DFT results

HSE06 predicts that BaCuMnS3 [P21/m] has a magnetic moment of 0.67 μB/atom. PBEsol+SOC predicts that ReCl6 [P-31m] (+2% biaxial strain in the (0001) plane) has a magnetic moment of 0.11 μB/atom. PBEsol+SOC predicts that Ni2Pd [C2/m] has a magnetic moment of 0.56 μB/atom. r2SCAN+SOC gives Ni3In [Pm-3m] (+4.5% shear strain between [001] and [110]) a magnetic moment of 0.22 μB/atom. MVS predicts that Co6BSn2 [P-62m] (on the lattice of Co6BGe2) has a magnetic moment of 0.75 μB/atom. BLYP gives SrVF6 [R-3m] a magnetic moment of 0.12 μB/atom. AM05 predicts that VMgN2 [P63/mmc] (in the MgMoN2 lattice) has a magnetic moment of 0.16 μB/atom. PBEsol+SOC predicts that MnMgF6 [P312] has a magnetic moment of 0.37 μB/atom. r2SCAN predicts that Co3Pd2 [P4/mmm] has a magnetic moment of 1.31 μB/atom. PBEsol+SOC predicts that paramontroseite VO2 has a magnetic moment of 0.33 μB/atom. r2SCAN+SOC gives Cr2TiS6 [C2/m] a magnetic moment of 0.50 μB/atom. PBE+U predicts that Co2Ca2O5 [Cc] has a magnetic moment of 0.00 μB/atom. MS1 gives UPt4Cd [F-43m] (remark: not the ground state) a magnetic moment of 0.27 μB/atom. r2SCAN predicts that PtCo2 [P-3m1] (+2% biaxial strain parallel to (0001), zero out-of-plane strain) has a magnetic moment of 1.39 μB/atom. WC gives PbCo2V [Fm-3m] a magnetic moment of 0.74 μB/atom. PBEsol predicts that Ce2IrRh5B2 [I4/mmm] has a magnetic moment of 0.01 μB/atom. MGGAC gives Co6RhRu [Pmm2] a magnetic moment of 1.48 μB/atom. LDA gives TiZrHf6P2 [P4/mmm] a magnetic moment of 0.00 μB/atom. r2SCAN gives Co5Cu3O8 [C2/m] a magnetic moment of 0.12 μB/atom. MS-B86bl gives HfVS4 [I-4] (in the ferromagnetic phase) a magnetic moment of 0.17 μB/atom. LDA gives BiIn2IrO8 [Cmmm] a magnetic moment of 0.10 μB/atom. r2SCAN gives AgReF6 [R-3] a magnetic moment of 0.25 μB/atom. HSE06 predicts that CsK2MnSe4 [I-42m] (spins 120° spiral) has a magnetic moment of 0.00 μB/atom. r2SCAN predicts that Mg3Co2Mn [P4/mmm] (in the MnCo2Tl3 lattice) has a magnetic moment of 1.23 μB/atom.